Calculations on rhombohedral AsCaClYb (space group R3m, No. 160) with r2SCAN+rVV10 yield a small-sphere absorption in water over the 400–700 nm range of 8.0 μm²/μm³ and a small-sphere absorption in water over the 700–1350 nm range of 5.1 μm²/μm³.

With r²SCAN, we obtain for tetragonal intermetallic IrZnSn (space group P4/nmm, No. 129) a small-sphere absorption in water over the 400–700 nm range of 11 μm²/μm³ and a small-sphere absorption in water over the 700–1350 nm range of 8.5 μm²/μm³.

With r²SCAN, we obtain for orthorhombic intermetallic SrIn2Ga (space group Amm2, No. 38) a small-sphere absorption in water over the 400–700 nm range of 11 μm²/μm³ and a small-sphere absorption in water over the 700–1350 nm range of 4.4 μm²/μm³.

With r²SCAN, we obtain for tetragonal intermetallic Nb2Rh9Zn (space group P4/mmm, No. 123) a small-sphere absorption in water over the 400–700 nm range of 7.5 μm²/μm³ and a small-sphere absorption in water over the 700–1350 nm range of 2.8 μm²/μm³.

With r²SCAN, we obtain for tetragonal yttrium tin carbide (Y7Sn3C2) (space group I4/mmm, No. 139) a small-sphere absorption in water over the 400–700 nm range of 15 μm²/μm³ and a small-sphere absorption in water over the 700–1350 nm range of 4.9 μm²/μm³.

Calculations on hexagonal strontium nickel silicide (SrNi3Si2) (space group P6_3/mmc, No. 194) with r²SCAN yield a small-sphere absorption in water over the 400–700 nm range of 27 μm²/μm³ and a small-sphere absorption in water over the 700–1350 nm range of 4.5 μm²/μm³.

Calculations on tetragonal lanthanum magnesium germanide (LaMgGe2) (space group I4_1/amd, No. 141) with r²SCAN yield a small-sphere absorption in water over the 400–700 nm range of 13 μm²/μm³ and a small-sphere absorption in water over the 700–1350 nm range of 5.7 μm²/μm³.

With r²SCAN, we obtain for tetragonal strontium platinum aluminum silicide (Sr2Pt3Al4Si) (space group P-4m2, No. 115) a small-sphere absorption in water over the 400–700 nm range of 26 μm²/μm³ and a small-sphere absorption in water over the 700–1350 nm range of 4.8 μm²/μm³.

With r²SCAN, we obtain for hexagonal C2Hf4SnTe (space group P-6m2, No. 187) a small-sphere absorption in water over the 400–700 nm range of 17 μm²/μm³ and a small-sphere absorption in water over the 700–1350 nm range of 6.0 μm²/μm³.

With r²SCAN, we obtain for V6InSb (space group Pm-3) a small-sphere absorption in water over the 400–700 nm range of 11 μm²/μm³ and a small-sphere absorption in water over the 700–1350 nm range of 3.9 μm²/μm³.

With r²SCAN, we obtain for hexagonal barium palladium phosphide (Ba2Pd6P3) (space group P-62m, No. 189) a small-sphere absorption in water over the 400–700 nm range of 17 μm²/μm³ and a small-sphere absorption in water over the 700–1350 nm range of 5.6 μm²/μm³.

Calculations on MgAuGa (space group Pnma) with r²SCAN yield a small-sphere absorption in water over the 400–700 nm range of 15 μm²/μm³ and a small-sphere absorption in water over the 700–1350 nm range of 3.3 μm²/μm³.

Calculations on tetragonal calcium zirconium platinum germanide (Ca2ZrPt4Ge3) (space group P-4m2, No. 115) with r²SCAN yield a small-sphere absorption in water over the 400–700 nm range of 17 μm²/μm³ and a small-sphere absorption in water over the 700–1350 nm range of 8.0 μm²/μm³.

With r²SCAN, we obtain for orthorhombic calcium indium silicide (Ca2InSi) (space group Amm2, No. 38) a small-sphere absorption in water over the 400–700 nm range of 16 μm²/μm³ and a small-sphere absorption in water over the 700–1350 nm range of 5.3 μm²/μm³.

Calculations on orthorhombic intermetallic Y2RuRhAl (space group Imm2, No. 44) with r²SCAN yield a small-sphere absorption in water over the 400–700 nm range of 14 μm²/μm³ and a small-sphere absorption in water over the 700–1350 nm range of 5.6 μm²/μm³.

Calculations on Co4Ni4Ir (space group I4/mmm) with r²SCAN yield a small-sphere absorption in water over the 400–700 nm range of 12 μm²/μm³ and a small-sphere absorption in water over the 700–1350 nm range of 3.0 μm²/μm³.

With r²SCAN, we obtain for MoRu5Ga4 (space group P4/mmm) a small-sphere absorption in water over the 400–700 nm range of 12 μm²/μm³ and a small-sphere absorption in water over the 700–1350 nm range of 6.9 μm²/μm³.

Calculations on orthorhombic SbSc5Te4 (space group Immm, No. 71) with r2SCAN+rVV10 yield a small-sphere absorption in water over the 400–700 nm range of 15 μm²/μm³ and a small-sphere absorption in water over the 700–1350 nm range of 19 μm²/μm³.

Calculations on hexagonal intermetallic La2Ni3Ga6 (space group P-62m, No. 189) with r²SCAN yield a small-sphere absorption in water over the 400–700 nm range of 18 μm²/μm³ and a small-sphere absorption in water over the 700–1350 nm range of 5.3 μm²/μm³.

Calculations on monoclinic intermetallic SrIrSn (space group C2/m, No. 12) with r²SCAN yield a small-sphere absorption in water over the 400–700 nm range of 19 μm²/μm³ and a small-sphere absorption in water over the 700–1350 nm range of 5.9 μm²/μm³.

Calculations on orthorhombic intermetallic MoCrMn (space group Imma, No. 74) with r²SCAN yield a small-sphere absorption in water over the 400–700 nm range of 8.1 μm²/μm³ and a small-sphere absorption in water over the 700–1350 nm range of 3.1 μm²/μm³.

With r²SCAN, we obtain for hexagonal Ge3Ir6LaSi (space group P-6m2, No. 187) a small-sphere absorption in water over the 400–700 nm range of 10 μm²/μm³ and a small-sphere absorption in water over the 700–1350 nm range of 4.9 μm²/μm³.

With r²SCAN, we obtain for tetragonal BNNiSc (space group P4/nmm, No. 129) a small-sphere absorption in water over the 400–700 nm range of 17 μm²/μm³ and a small-sphere absorption in water over the 700–1350 nm range of 12 μm²/μm³.

Calculations on orthorhombic lanthanum platinum germanide (La2Pt3Ge) (space group Pmm2, No. 25) with r²SCAN yield a small-sphere absorption in water over the 400–700 nm range of 17 μm²/μm³ and a small-sphere absorption in water over the 700–1350 nm range of 6.2 μm²/μm³.

With r²SCAN, we obtain for Y3MgAl2 (space group P4/mmm) a small-sphere absorption in water over the 400–700 nm range of 15 μm²/μm³ and a small-sphere absorption in water over the 700–1350 nm range of 3.3 μm²/μm³.

With r²SCAN, we obtain for tetragonal intermetallic K2Ga2Sn (space group I4/mmm, No. 139) a small-sphere absorption in water over the 400–700 nm range of 13 μm²/μm³ and a small-sphere absorption in water over the 700–1350 nm range of 6.8 μm²/μm³.

With r²SCAN, we obtain for orthorhombic barium zinc silicide (Ba3ZnSi3) (space group Imm2, No. 44) a small-sphere absorption in water over the 400–700 nm range of 13 μm²/μm³ and a small-sphere absorption in water over the 700–1350 nm range of 5.3 μm²/μm³.

Calculations on La2Ni3CuSi4 (space group P-4m2) with r²SCAN yield a small-sphere absorption in water over the 400–700 nm range of 18 μm²/μm³ and a small-sphere absorption in water over the 700–1350 nm range of 7.9 μm²/μm³.

With r²SCAN, we obtain for hexagonal intermetallic Hf3Zr (space group P6_3/mmc, No. 194) a small-sphere absorption in water over the 400–700 nm range of 11 μm²/μm³ and a small-sphere absorption in water over the 700–1350 nm range of 4.2 μm²/μm³.

With r²SCAN, we obtain for orthorhombic intermetallic CaLaPt2In4 (space group Amm2, No. 38) a small-sphere absorption in water over the 400–700 nm range of 16 μm²/μm³ and a small-sphere absorption in water over the 700–1350 nm range of 6.0 μm²/μm³.

With r²SCAN, we obtain for monoclinic intermetallic PtAu2Ga2Sn2 (space group C2/m, No. 12) a small-sphere absorption in water over the 400–700 nm range of 13 μm²/μm³ and a small-sphere absorption in water over the 700–1350 nm range of 3.2 μm²/μm³.

Calculations on orthorhombic calcium silver germanide (Ca3AgGe3) (space group Cmcm, No. 63) with r²SCAN yield a small-sphere absorption in water over the 400–700 nm range of 15 μm²/μm³ and a small-sphere absorption in water over the 700–1350 nm range of 5.0 μm²/μm³.